Calculated properties

Crystal & Symmetry & Method & Lowest optical-branch frequency at the BZ center (negative for an imaginary mode) [cm⁻¹] \\
\hline
Au2AgZn & P4/mmm & r2SCAN & 59.28 \\